Simulation summary

Calculations on CsLuS2 (R-3m) with hybrid DFT (HSE06) yield a theoretical smallest direct gap of 3.785 eV. With hybrid DFT (HSE06), we obtain for Ge2SeTe (R3m) (uniaxially strained by +3% along [1-100], zero transverse strain) a theoretical band gap of 0.60 eV.